Simulation summary

| compound | symmetry | case | theory | remark | result |
|---|---|---|---|---|---|
| tetragonal barium molybdate | - | nitrogen-on-oxygen substitution (N_O) | r2SCAN with HSE06 band edges | - | number of unpaired electrons in the +3 charge state 0.00; number of unpaired electrons in the +2 charge state 1; number of unpaired electrons in the +1 charge state 0.00; number of unpaired electrons in the 0 charge state 1; number of unpaired electrons in the -1 charge state 0.00 |
| zirconium tetrafluoride | P21/c | oxygen-on-fluorine substitution (O_F), site 4e at 0.01 0.04 0.71 | r2SCAN with HSE06 band edges | - | number of unpaired electrons in the +2 charge state 1; number of unpaired electrons in the +1 charge state 0.00; number of unpaired electrons in the 0 charge state 1; number of unpaired electrons in the -1 charge state 0.00 |
| ordered Cd0.5Zn0.5S | P-4m2 | fluorine-on-sulfur substitution (F_S) | r2SCAN with HSE06 band edges | - | number of unpaired electrons in the +1 charge state 0.00; number of unpaired electrons in the 0 charge state 1; number of unpaired electrons in the -1 charge state 0.00 |
| Na14Mg2Te9 | P-3 | tellurium self-interstitial (Te_i) | r2SCAN+rVV10 with HSE06 band edges | further charges may be stable | number of unpaired electrons in the +2 charge state 0.00; number of unpaired electrons in the 0 charge state 0.00; number of unpaired electrons in the -1 charge state 1; number of unpaired electrons in the -2 charge state 0.00 |
| magnesium heptaboride | Imma | magnesium-site vacancy (V_Mg), site 4e at 0 0.25 0.63 | r2SCAN with HSE06 band edges | - | number of unpaired electrons in the 0 charge state 0.00; number of unpaired electrons in the -1 charge state 1; number of unpaired electrons in the -2 charge state 0.00 |
| Sr2TiO(PO4)2 | Cc | titanium-site vacancy (V_Ti) | r2SCAN with HSE06 band edges | - | number of unpaired electrons in the -4 charge state 0.00 |
| Ca5Si2N6 | C2/m | interstitial Ca | r2SCAN with HSE06 band edges | further charges may be stable | number of unpaired electrons in the +2 charge state 0.00; number of unpaired electrons in the +1 charge state 1 |
| C20H4F10O6 | P21/c | H vacancy, site 4e at 0.15 0.67 0.42 | r2SCAN+rVV10 with HSE06 band edges | - | number of unpaired electrons in the +1 charge state 0.00; number of unpaired electrons in the 0 charge state 1; number of unpaired electrons in the -1 charge state 0.00 |
| monoclinic ZrO2 | P21/c | interstitial Li | r2SCAN with HSE06 band edges | - | number of unpaired electrons in the +1 charge state 0.00; number of unpaired electrons in the 0 charge state 1 |
| C12H18Br4 | Cc | selenium-on-bromine substitution (Se_Br), site 4a at 0.29 0.46 0.64 | r2SCAN+rVV10 with HSE06 band edges | - | number of unpaired electrons in the +1 charge state 2; number of unpaired electrons in the 0 charge state 1; number of unpaired electrons in the -1 charge state 0.00 |
| magnesium orthotellurate | R-3 | nitrogen-on-oxygen substitution (N_O), site 18f at 0.03 0.19 0.88 | r2SCAN with HSE06 band edges | - | number of unpaired electrons in the +1 charge state 2; number of unpaired electrons in the 0 charge state 1; number of unpaired electrons in the -1 charge state 0.00 |
| YCo3O6 | C2/m | oxygen self-interstitial (O_i) | r2SCAN with HSE06 band edges | further charges may be stable | number of unpaired electrons in the 0 charge state 0.00; number of unpaired electrons in the -1 charge state 1; number of unpaired electrons in the -2 charge state 0.00 |
| half-Heusler YNiSb | - | antimony-site vacancy (V_Sb) | r2SCAN with HSE06 band edges | - | number of unpaired electrons in the +1 charge state 0.00; number of unpaired electrons in the 0 charge state 1 |
| KHfS2F | P21/m | hafnium-on-potassium antisite defect (Hf_K) | r2SCAN with HSE06 band edges | - | number of unpaired electrons in the +3 charge state 0.00; number of unpaired electrons in the +2 charge state 1; number of unpaired electrons in the +1 charge state 0.00 |
| BaYAuS3 | Cmcm | yttrium-site vacancy (V_Y) | r2SCAN with HSE06 band edges | further charges may be stable; By its imaginary polar vibration the perfect crystal would distort at 0 K, and these numbers are for the undistorted form | number of unpaired electrons in the +1 charge state 2; number of unpaired electrons in the -1 charge state 0.00; number of unpaired electrons in the -2 charge state 1; number of unpaired electrons in the -3 charge state 0.00 |
| YMgAlSe4 | Imma | lithium-on-magnesium substitution (Li_Mg) | r2SCAN+rVV10 with HSE06 band edges | further charges may be stable | number of unpaired electrons in the 0 charge state 1; number of unpaired electrons in the -1 charge state 0.00 |
| Mg2NbN3 | C2/c | niobium-on-magnesium antisite defect (Nb_Mg) | r2SCAN with HSE06 band edges | further charges may be stable | number of unpaired electrons in the +3 charge state 0.00; number of unpaired electrons in the +2 charge state 1; number of unpaired electrons in the +1 charge state 2 |
| double perovskite Sr2YSbO6 | - | yttrium-site vacancy (V_Y) | r2SCAN with HSE06 band edges | - | number of unpaired electrons in the +3 charge state 0.00; number of unpaired electrons in the +1 charge state 0.00; number of unpaired electrons in the 0 charge state 1; number of unpaired electrons in the -1 charge state 0.00; number of unpaired electrons in the -2 charge state 1; number of unpaired electrons in the -3 charge state 0.00 |
| ZB indium arsenide | - | chromium-on-indium substitution (Cr_In) | r2SCAN+rVV10 with HSE06 band edges | - | number of unpaired electrons in the +1 charge state 2; number of unpaired electrons in the 0 charge state 3 |
| Rb3Tl2I5 | C2/m | thallium-site vacancy (V_Tl) | r2SCAN+rVV10 with HSE06 band edges | further charges may be stable | number of unpaired electrons in the 0 charge state 1; number of unpaired electrons in the -1 charge state 0.00 |
| LiGaW2O8 | P2/c | nitrogen-on-oxygen substitution (N_O), site 4g at 0.39 0.12 0.91 | r2SCAN with HSE06 band edges | further charges may be stable | number of unpaired electrons in the +3 charge state 0.00; number of unpaired electrons in the +2 charge state 1; number of unpaired electrons in the 0 charge state 1; number of unpaired electrons in the -1 charge state 0.00 |
| Mg2CdO3 | P-3m1 | lithium-on-cadmium substitution (Li_Cd) | r2SCAN with HSE06 band edges | - | number of unpaired electrons in the +1 charge state 0.00; number of unpaired electrons in the 0 charge state 1; number of unpaired electrons in the -1 charge state 0.00 |
| AgZn3InS5 | P1 | N on S's site, site 1a at 0.86 0.13 0.4 | r2SCAN with HSE06 band edges | - | number of unpaired electrons in the +1 charge state 0.00; number of unpaired electrons in the 0 charge state 1; number of unpaired electrons in the -1 charge state 0.00 |
| MgCdTeSe | R3m | In on Cd's site | r2SCAN+rVV10 with HSE06 band edges | - | number of unpaired electrons in the +1 charge state 0.00; number of unpaired electrons in the 0 charge state 1; number of unpaired electrons in the -1 charge state 0.00 |